Computed values

formula	symmetry	case	functional	remark	result
reaction CHCHCCH* + O* → CHCCHC* + OH* on the Ir(211) surface	-	-	r²SCAN+rVV10//rev-vdW-DF2	not checked against measurements	reaction energy with each species adsorbed separately 0.25 eV
amorphous ternary oxide containing gallium and zinc in a mole ratio of 1 to 5	-	Ga atom (neighbours O at 1.83, 1.84, 1.84 and 1.89 Å; nearest metal Zn at 2.96 Å), defect-free, quenched sample 2	LAK ΔSCF on r²SCAN geometries	not checked against measurements; a learned potential made the glass	Ga 2p BE shift vs. mean Ga BE of the defect-free film -0.19 eV
zinc-blende GaP	-	Cu interstitial	DD-RSH-CAM	a lower state may be missing; a less sure level; may be too deep; less sure for a partly filled d or f shell; this method missed its lab check	(1+/0) charge transition level above the VBM 2.19 eV; donor ionization energy (1+/0) 0.13 eV
clean ruthenium (0001) surface	-	ordered monolayer of the alcohol C18H38O (R-OH → RO* + ½ H2, R = octadecyl)	optB88-vdW on rev-vdW-DF2 geometries	this kind of calculation missed its lab check	surface density that minimises the energy per adsorbed molecule (3.97, 4.54 and 5.29 compared) 3.97 molecules/nm²
polar orthorhombic (Pca21) Hf0.5Zr0.5O2 with Si on 3.12% of the cation sites	-	stress-free, one quasi-random Zr16Hf15SiO64 cell, single domain, axis 1 the long one and 3 along the polarization as counted from fluorite	hybrid DFT (HSE06)	not checked against measurements	elastic stiffness constant C11 360 GPa; elastic stiffness constant C22 397 GPa; elastic stiffness constant C33 387 GPa; elastic stiffness constant C23 132 GPa; elastic stiffness constant C13 104 GPa; elastic stiffness constant C12 138 GPa
amorphous InGaZnO4 quenched at 270 K/ps	-	O atom (bonded to 1 In and 3 Zn at 2.01 to 2.19 Å), defect-free, quenched sample 5	DFT (r2SCAN)	such values missed their lab check; a learned potential made the glass	C_Q(¹⁷O) -2.17 MHz; quadrupole asymmetry parameter η 0.56
the reaction MoCp(CO)2(NO)* → MoCp(CO)2* + NO* on Mo(110) precovered with 11.4 H per nm²	-	1.75 nm² cell	RPBE//rev-vdW-DF2	an adsorbed state may be short-lived; only an estimate, as no saddle converged	ETS − EIS, with the adsorbed reactant as initial state 0.69 eV
Si (Fd-3m) doped with 0.781 at.% substitutional Bi (3.9×10²⁰ cm⁻³)	-	periodic array of neutral dopants, at the undoped r2SCAN lattice, no spin-orbit coupling	DFT (r2SCAN)	not checked against measurements	penetration of the Fermi level into the rigid conduction band of the undoped host filled with as many electrons 0.163 eV; Fermi-level DOS of the undoped crystal in the rigid-band approximation (RBA) at the same electron density n 4.4e+21 per eV per cm³
gaseous tetracarbonylnickel (Ni(CO)4)	-	C atom (bonded to O and Ni; one of 4 alike), isolated molecule	r²SCAN ΔSCF on r²SCAN+rVV10 geometries	its lab check passed, but lacked some of these elements	C 1s ionization potential (IP, relative to vacuum, aligned to one experimental line) 294.02 eV; ΔEB(C 1s) relative to C bound to 4 H in CH4(g) 3.18 eV; initial-state contribution to the C 1s core-level shift relative to C bonded to 4 H in gas-phase CH4 4.19 eV; final-state contribution to the C 1s core-level shift relative to C bonded to 4 H in gas-phase CH4 -1.01 eV
h-BN-like Al0.75Sc0.25N with 4.17% Lu substitution on the cation sublattice, layers constrained to be planar	-	stress-free, one quasi-random Al34Sc12Lu2N48 cell	DFT (LDA)	not checked against measurements	a-axis lattice parameter 3.396 Å; lattice constant c 4.242 Å
4H-SiC	P63mc	interstitial N, net spin 0 μB at charge +1 and 1 μB at charge 0	HISS	such values missed their lab check	vertical transition energy for radiative electron capture, initial charge state +1 2.02 eV; vertical absorption energy for exciting an electron from the defect at charge 0 to the conduction band 3.07 eV; vertical luminescence energy for valence-band hole capture, initial defect charge 0 0.62 eV; vertical excitation energy from the VBM to the defect level, initial charge state +1 1.66 eV
a free-standing (111) film of 5 cation layers cut from monoclinic (P21/c) ZrO2	-	with 1 × (3 O replaced by 2 N) on each face per 49 Å² cell	one-shot HSE06 on r²SCAN+rVV10 orbitals and geometries	not checked against measurements; the k-mesh can miss a band edge	ionization energy averaged over both surfaces 6.89 eV; E_vac − E_CBM averaged over both faces 1.92 eV; calculated VBM–CBM gap (counting any surface states) 5.0 eV
low quartz (SiO2)	-	Ge–Al complex (Ge_Si–Al_Si), charge -1, C1 symmetry	PBEsol at r²SCAN's lattice	-	⟨d(Al–O)⟩ over 4 O neighbors of the defect Al 1.742 Å
bare W(110)	-	adsorbed product of the step Mo(CO)6 → Mo(CO)5* + CO*, coverage 0.88 per nm²	r²SCAN on r²SCAN+rVV10 geometries	the product may have lower forms	electron work function (EWF) with adsorbate 5.25 eV
Nb–O bond cleavage in NbO(OH)2-ONbO(OH)2 (a cluster model of Nb2O5) by HF together with H3O⁺ in aqueous solution	-	3 further explicit waters, etchant at 1 mol/L, its parts already together, a path on which the metal first binds the new group	r²SCAN-D4/SMD//B3LYP-D4	this method missed its lab check; the change with temperature is unreliable; the metal has fewer neighbors than in many solids, so may react far more easily than its film; the metal may hold too few waters; ωB97M-V's barriers on metals are below measured ones; forms with a further bridge, which can be much lower, were left out	decadic logarithm of the Eyring–Polanyi rate per bond in s⁻¹ at 80 °C with the pre-formed etchant complex at 1 mol dm⁻³ 8.5
Me2NH/Pd(111) (clean surface)	-	coverage 0.95 per nm², intact	rev-vdW-DF2	-	shortest adsorbate–surface N–Pd distance 2.17 Å
Ni5Al3	Cmmm	with the a axis shorter than b	RPBE	not checked against measurements	square of the intraband plasma energy along the a axis 17.8 eV²; (ħω_p,b)² 11.1 eV²; ħ²ω_p² (Drude, E ∥ c) 16.5 eV²
Mn at the Σ9 (221)[1-10] symmetric tilt grain boundary in fcc Rh	-	substituting for Rh 2.4 Å from the boundary plane, one solute atom per 0.87 nm²	DFT (r2SCAN)	this method missed its lab check	segregation energy relative to a substitutional site in bulk Rh (negative = favorable segregation) 0.02 eV
fluorinated wurtzite ZnO(10-10), with 11.9 F per nm²	-	band of the antisymmetric Zn-O stretch of O bonded to four Zn (mixed with the skeletal bend at Zn bonded to two F and two O; skeletal bend at Zn bonded to F and three O; 8 modes per cell), 1.3 nm² cell	DFT (PBEsol)	not checked against measurements	integrated IR absorption intensity per cell, polarised along the surface normal 70 km/mol
exchange reaction ScCl3(g) + SiH2Cl2(g) → ScHCl2(g) + SiHCl3(g)	-	-	PBE0-D3(BJ)//ωB97X-D3(BJ)	not checked against measurements	TS enthalpy at 298 K relative to separated reactants (singlet pathway, step 1 of 2) 36.1 kJ mol⁻¹
zinc-blende AlP	-	Cu on the Al site, charge -2	HSE06 (partly with r²SCAN force constants) + T-matrix	not checked against measurements; the defect's scattering is probably a little low; a weak resonance can come from the cell's size	ν_res for phonon scattering 2.8 THz
zircon-type HfSiO4	-	As on the Hf site	hybrid DFT (HSE06)	-	shortest As–O bond length, q = -2 2.15 Å; displacement of As from the lattice site in charge state -2 0.00 Å; shortest As–O bond length, q = -3 2.12 Å; displacement of As from the lattice site in charge state -3 0.24 Å
aqueous cleavage of the Si-Si bond of SiH(OSiH3)2-SiH3 (a cluster model of silicon's native oxide) by F⁻	-	3 further explicit waters, etchant at 1 mol/L, associative path	r²SCAN-D4/SMD//B3LYP-D4	this method missed its lab check	relative Gibbs energy of the pre-reactive complex (25 °C, separated reactants as zero) 29.8 kJ mol⁻¹; free energy of the Si–F bond-forming transition state TS1 relative to the isolated reactants at 25 °C 38.2 kJ mol⁻¹; Gibbs energy change from the separated reactants to the first intermediate (adduct) at 25 °C 22.3 kJ mol⁻¹; Gibbs free energy change at 25 °C from the separated reactants to the second intermediate, with the bond broken and a new group bonded to the central atom 41.3 kJ mol⁻¹; ΔG(TS3, Si–O formation) vs. separated reactants at 25 °C 50.3 kJ mol⁻¹; free energy of the third intermediate, with the bond cleaved and a new group attached to the centre, with respect to the isolated reactants at 25 °C 47.2 kJ mol⁻¹
clean anatase-TiO2(101) slab	-	O atom (in MoO2; bonded to Mo) of the adsorbed product of the step MoO2Cl* → MoO2* + Cl* (earlier: MoO2Cl2 dissociates at its bond to Cl), coverage 0.86 per nm²	r²SCAN ΔSCF on r²SCAN+rVV10 geometries	its lab check passed, but had no case like this; the product may have lower forms	O 1s binding energy (referenced to the vacuum level of the adsorbate-free surface, calibrated to one measured line) 536.04 eV; O 1s core-level shift with respect to the substrate line 0.46 eV; O 1s XPS shift due to initial-state effects, measured from the substrate's own peak 0.24 eV; final-state component of the O 1s CLS (referenced to the substrate line) 0.22 eV